First-principles data

We ran RPBE//r2SCAN+rVV10 on the reaction Hf(acac)4* → Hf vacancy + Hf(acac)4(g) at a top Hf atom (originally bonded to 6 F; already out on the surface, 6.3 Å from its lattice site) on fluorinated (-111) surface of monoclinic HfO2 with 18.3 F atoms per nm² (reconstructed surface, 1.31 nm² cell) (remark: not checked against measurements; a state may be metastable; crowded by its periodic images; the surface has many rebuilt forms, and lower ones may exist; the surface is metastable, as it has a lower form) and found that its desorption energy of the etch product is -1.13 eV.
When a Zn atom (bonded to 4 O; 3.63 Å from the defect) at an O vacancy (charge +2; the missing O was bonded to 2 In and 1 Zn; nearest metals In at 2.3 Å, In at 2.5 Å, Zn at 2.8 Å, Ga at 2.9 Å and Ga at 3.0 Å) in a-InGaZnO (In:Ga:Zn = 2:1:3) is calculated with r2SCAN meta-GGA (remark: such values missed their lab check; a learned potential made the glass), the quadrupole coupling C_Q of ⁶⁷Zn is 18.7 MHz and the field-gradient asymmetry η is 0.51.
We ran HISS + one-dimensional multiphonon theory with HSE06 coupling on a Be–F defect pair (Be_Ga–F_N) in wurtzite GaN (space group P63mc) (M_tot = 1 μ_B at q = 0, M_tot = 0 μ_B at q = -1) (remark: one charge is never the lowest (negative U); from an extrapolated curve; other routes probably dominate; such values missed their lab check badly, and real capture can be far faster) and found that its direct multiphonon capture cross-section at 300 K (hole capture at charge -1) is 5e-23 cm².
When Ru3 cluster on H-terminated Si(111) (one H per top Si atom) (lowest-energy structure found, surface reactions included) is calculated with r2SCAN+rVV10 (remark: an atom lies within the surface; the lowest form lies wholly beneath the top layer; it reacts with the surface, and a lower structure may well be missing), the shortest distance to a surface Si atom is 2.32 Å and the net Hirshfeld spin moment on the cluster is 0.5 μB.
We ran RPBE//r2SCAN+rVV10 on the reaction PH3(g) + Cl* → PH2* + HCl(g) (exchange with a surface group; the molecule's H atom bonds to the surface group's Cl atom, and the rest of the molecule stays on the surface) at a surface In atom on otherwise unpassivated InSb(110) surface (H adsorbed on a neighbouring Sb atom, 1.80 nm² slab cell) (remark: not checked against measurements; the barrier may be largely the molecule's release from another site; the saddle may be that of another motion) and found that its activation barrier (from the adsorbed state) is 1.16 eV, its transition-state energy (relative to the separated reactants) is 0.92 eV, its reverse barrier (from the adsorbed products) is 0.03 eV and its overall barrier (largest rise from any state to a later one, desorption included) is 1.21 eV.
When Mn replacing Si in sinoite (N2OSi2) (M_tot = 3 μ_B at q = 0, M_tot = 4 μ_B at q = -1) is calculated with r2SCAN meta-GGA (remark: this method missed its lab check), the transition level above valence band (0/-1) is 1.97 eV and the transition level below conduction band (0/-1) is 3.66 eV.
When the reaction Si-N + H2 → Si-H + H-N of one molecule with one Si-N bond in hydrogenated amorphous silicon carbonitride (SiCN:H) with 21% H (modelled as Si46N32C26H28) (at one 1.94 Å bond picked for a low transition state, with the attacked Si bonded to 2 N and 2 C, and the leaving N to 3 Si at angles of 103° and 144° to the bond) is calculated with transition-state theory on r2SCAN+rVV10 (remark: not checked against measurements; the glass is a bond-switching model; no tunnelling or back reaction), the log10 of the prefactor in s⁻¹ (including the zero-point term, 25 °C) is 11.6, the log10 of the prefactor in s⁻¹ (including the zero-point term, 400 °C) is 11.6 and the log10 of the prefactor in s⁻¹ (including the zero-point term, 900 °C) is 11.5.
We ran r2SCAN+rVV10 on r2SCAN geometries on (111) cleavage through a layer of substitutional Se on Rh sites in cubic Rh (space group Fm-3m) (selenium sheet concentration 4.0/nm², equivalent to 1 in every 4 primitive planar cells, neutral supercell, split at an interlayer distance of 2.19 Å) (remark: the same calculation in r2SCAN missed its lab check; r2SCAN probably overstates the clean faces' magnetism) and found that its change in the relaxed work of separation per Se atom (its segregation energy from the crystal to the new surface, negative if it embrittles) is -2.15 eV and its relative change in the relaxed work of separation (from the pure crystal's) is -25.9 %.